At the HSE03 level, BaHgAsH [P4/nmm] (remark: doubtful: it relaxed to a cell whose proportions differ from the given one's by over 8%) shows a lowest optical phonon at the zone centre (negative if imaginary) of 13.77 cm⁻¹.

At the DFT (PBEsol) level, Cu1 In3 Sb2 Te2 [P-4m2, #115] ([100] axis strained by -3%, remaining dimensions unchanged) shows a lowest optical phonon at the zone centre (negative if imaginary) of 28.50 cm⁻¹.

According to DFT (PBEsol), Hf2 N2 V1 Zr1 [Pm, #6] has a lowest optical phonon at the zone centre (negative if imaginary) of 69.84 cm⁻¹, an electron-phonon coupling constant λ of 0.326 and an electrons' mean free path at 300 K of 5.087 nm.

According to hybrid DFT (HSE06), Mg1 Ru1 Sc2 [P4/mmm, #123] (at a pressure of 1.5 GPa) has a lowest optical phonon at the zone centre (negative if imaginary) of 148.0 cm⁻¹.

At the DFT (r2SCAN) level, Ca1 Na2 S1 Sn1 Te3 [Cm, #8] shows a lowest optical phonon at the zone centre (negative if imaginary) of 32.27 cm⁻¹, a mean electronic relative permittivity of 4.545 and a long-wavelength refractive index (mean over directions) of 2.132.

According to DFT (PBEsol), As3 Ga4 In1 P2 [R3m, #160] has a lowest optical phonon at the zone centre (negative if imaginary) of 41.03 cm⁻¹.

According to PET-MAD-S 1.6 (machine-learned potential), Al1 As2 Ga3 In1 Sb3 [Cm, #8] (at a pressure of 6 GPa) has a lowest optical phonon at the zone centre (negative if imaginary) of 35.10 cm⁻¹.

According to GAM, In1 Ta3 [P4/mmm, #123] has a lowest optical phonon at the zone centre (negative if imaginary) of 128.2 cm⁻¹.

At the DFT (r2SCAN) level, Al3 As3 Bi2 In2 [Imm2, #44] shows a lowest optical phonon at the zone centre (negative if imaginary) of 24.88 cm⁻¹, a mean lattice thermal conductivity at 300 K of 6.110 W/(m K) and a mean lattice thermal conductivity at 300 K with a single isotope of each element of 6.112 W/(m K).

At the HISS level, Ca2 Mg3 Pd2 [C2/m, #12] shows a lowest optical phonon at the zone centre (negative if imaginary) of 74.19 cm⁻¹.

According to DFT (r2SCAN), Ni1 Si1 Sn2 Sr1 [I4mm, #107] has a lowest optical phonon at the zone centre (negative if imaginary) of 98.32 cm⁻¹.

At the DFT (PBEsol) level, Bi5 Ga3 In2 [I-4m2, #119] (ε_biax = +2.4% in the (100) plane, all other strains zero) shows a lowest optical phonon at the zone centre (negative if imaginary) of 25.41 cm⁻¹.